At the LAK ΔSCF on r2SCAN geometries level, a Ga atom (with a share of the trapped electrons; neighbours O at 1.82, 1.85 and 1.88 Å; nearest metal In at 2.65 Å; 1.9 Å from the defect) at an O vacancy holding one H (charge -1; as H on metal; the missing O was bonded to 2 In and 1 Ga; nearest metals Ga at 1.9 Å, In at 2.0 Å, In at 2.2 Å, Zn at 3.3 Å and Zn at 3.4 Å) in a-InGaZnO4 at a low density of 4.75 g/cm³ (remark: not checked against measurements; a learned potential made the glass; the structure isn't a minimum in HSE06; metals trap two of the electrons, and in HSE06 such forms are almost never as stable as charge +1; without the cell's charged background, about 0.2 eV higher per unit of positive charge) shows a ΔBE(Ga 2p) relative to the Ga mean in the defect-free film of -0.73 eV.

According to rev-vdW-DF2//r2SCAN+rVV10, the reaction HCl(g) → HCl(surface, split or whole) on w-ZnO(10-10) (wurtzite) following HCl adsorption on the clean surface to θ = 1.5 nm⁻² (simulation cell with a 1.34 nm² cross-section parallel to the surface) (remark: not checked against measurements) has a ΔE_r averaged over coverage from 0 to this value of -2.12 eV and an interval-averaged reaction energy (coverage from 0.7/nm² to the current coverage) of -2.27 eV.

At the r²SCAN level, one impact of a neutral 5 eV F atom on rearranged form of amorphous SiO2 with F (incident along the normal, aimed at a point 0.1 Å from the highest Si atom, on a line that passes 0.89 Å from F 0.8 Å above the top and 0.10 Å from Si 0.4 Å below the top, slab at 0 K, at the moment of the greatest force on the projectile) (remark: not checked against measurements; one trajectory, not a mean; a learned potential made the glass) shows a potential energy relative to the slab at rest and the projectile at infinity of 1.69 eV.

At the HSE06-D3(BJ)//r2SCAN+rVV10 level, the reaction MoOF4 → MoOF3* + F* at a full inhibitor layer of acetylacetone (enol) (bound by Hacac + OH* → C5H7O2* + H2O; 3.6 per nm²), less one molecule per cell, on amorphous Al2O3 with 7.2 OH/nm² (cell footprint 1.11 nm²) (remark: not checked against measurements; from a constrained structure, not a true saddle; one patch of a glass that a learned potential made; the slab has a lower form; the true top may be higher) shows a TS energy relative to separated reactants of -0.84 eV, a ΔE‡ (from the adsorbed state) of 0.32 eV and an E_TS(inhibited) − E_TS(uninhibited), each at its best site of -0.23 eV.

According to DD-RSH-CAM, Si on Al's site in ScAl7N8 (Cm) (an ordered alloy, on the 4b site with 4 N neighbours at a mean 1.89 Å) (remark: a lower state may be missing; a charge may not be stable; this method missed its lab check on levels) has a ZPL for capture of a valence-band hole (initial charge state 0) of 5.75 eV, a reorganisation energy λ for hole capture by a centre of charge 0 of 1.27 eV, a mean phonon energy E_ph for capture of a hole by the 0 charge state of 77 meV, a lower limit on the Huang–Rhys factor for hole capture by a center of charge 0 of 16.4, a classical barrier height E_b for nonradiative h⁺ capture at q = 0 of 3.96 eV and an emission peak energy for radiative hole capture in charge state 0 of 4.48 eV.

At the ωB97X-D3(BJ) level, the gas-phase oxidative addition WCp2 + CH4 → WH(CH3)Cp2 shows a standard entropy of activation at 298 K (p° = 1 bar) on the triplet surface with respect to infinitely separated reactants of -135.2 J/(mol K) and a ΔE_ZPE (triplet TS minus separated reactants) of -1.9 kJ mol⁻¹.

According to ωB97M(2)//PBE0-D3(BJ), the gas-phase reaction SiH3OH → SiH2O + H2 (remark: the same calculation in ωB97M-V missed its lab check on main-group barriers) has a single-step activation enthalpy at 298 K of 272.5 kJ mol⁻¹.

At the HSE level, the tetragonal polymorph of ZrO2 (P42/nmc) with 12.5% of its cations replaced by Ge so that one cation plane normal to the polar phase's a axis is filled before the adjacent one is started (unstrained Zr28Ge4O64 supercell) (remark: the same calculation in r2SCAN+rVV10 missed its lab check; the tetragonal cell is distorted, and is tetragonal only on average) shows a mean static dielectric constant at fixed strain of 38.0, a lowest principal clamped static permittivity ε^S of 21.1, a second-largest principal static permittivity at constant strain of 45.4 and a largest eigenvalue of the static dielectric tensor at fixed strain of 47.6.

At the scalar-relativistic r2SCAN level, an isolated pair of neutral Y and Bi atoms (lowest electronic state found) shows a highest occupied orbital eigenvalue ε_H at 0.8 Å of -3.88 eV, a highest occupied orbital eigenvalue ε_H at 0.9 Å of -3.70 eV, a highest occupied orbital eigenvalue ε_H at 1 Å of -3.64 eV, a highest occupied orbital eigenvalue ε_H at 1.1 Å of -3.51 eV, a highest occupied orbital eigenvalue ε_H at 1.2 Å of -3.26 eV and a highest occupied orbital eigenvalue ε_H at 1.3 Å of -2.92 eV.

At the r2SCAN ΔSCF on HSE06 geometries level, a Si atom (bonded to 2 N at 1.63 to 1.76 Å and 2 O at 1.67 to 1.68 Å; 1.6 Å from the defect's centre; 2.8 Å into the amorphous Si4O5N2 from the interface) at an N dangling bond (backed by two Si) (charge -1; 3.8 Å into the amorphous Si4O5N2 from the interface) in a stack of Si4O5N2 on Si(001) (remark: atoms' shifts narrowly missed their lab check; one small model of the interface; the frozen core made Si's shifts 12% too large in test molecules; includes this model's interface dipole) shows a ΔE_B(Si 2p) referenced to the mean E_B inside the Si without the defect of 1.46 eV.

According to PBE0-D3(BJ)/SMD//B3LYP-D4, the formation of Nb(O)(OH)2(NH2) and Nb(O)F(OH)2 from HF and Nb(O)(OH)2(NHNb(O)(OH)2) in an aqueous medium (pure water as a continuum only, non-dissociated solutes at 1 mol/L) (remark: checked against only a few measurements; the continuum hydrates HF too weakly) has a Gibbs free energy of reaction at 25 °C of -93.4 kJ mol⁻¹.

According to optB88-vdW//rev-vdW-DF2, the reaction Ir(EtCp)(cod)* + O* → Ir(cod)* + cyclo[C(CH2CH3)(O)CHCHCHCH]* on Ir(111) precovered with 5.0 O per nm² (1.61 nm² cell, cod: 1,5-cyclooctadiene) (remark: the same calculation in rev-vdW-DF2 missed its lab check on clean surfaces' barriers; only an estimate, as no saddle converged; the clean surface's cell may differ in width; DFT didn't follow the whole path; the clean surface's value is doubtful) has a transition-state energy relative to that on the clean surface, both referenced to the gas phase of 1.49 eV.

According to scalar-relativistic r2SCAN, the Si + Sb system (two neutral atoms in free space) (most stable electronic state found, E = 0 for the dissociated atoms) (remark: not checked against measurements) has a V(r = 1.3 Å) of 34.25 eV, a V(r = 1.4 Å) of 22.46 eV, a V(r = 1.5 Å) of 14.09 eV, a V(r = 1.6 Å) of 8.163 eV, a V(r = 1.8 Å) of 1.199 eV and a V(r = 2 Å) of -1.783 eV.

According to ωB97M(2)//PBE0-D3(BJ), the gas-phase reaction CoI2 + H2 → CoHI + HI (remark: not checked against measurements; spin-orbit coupling is treated only roughly) has a heat of reaction at 298 K (ΔH, negative if exothermic) of 177.5 kJ mol⁻¹.

According to ωB97M-V//ωB97X-D3(BJ), the gas-phase ligand exchange Cu(Me-amd) + AlH3 → CuH + AlH2(Me-amd) (Me-amd: N,N'-dimethylacetamidinate) (remark: not checked against measurements) has an enthalpy change at 298 K from the separated reactants to the singlet activated complex of step 2 of 2 of -222.2 kJ mol⁻¹.

According to r2SCAN+rVV10//rev-vdW-DF2, the reaction Ru(Me-amd)(CO)* → Ru(Me-amd)* + CO* on Ru(0001) (Me-amd: N,N'-dimethylacetamidinate) (remark: the same calculation in rev-vdW-DF2 missed its lab check; close to its periodic image, so may depend on the cell's size) has a transition-state energy relative to the adsorbed reactant of 0.25 eV.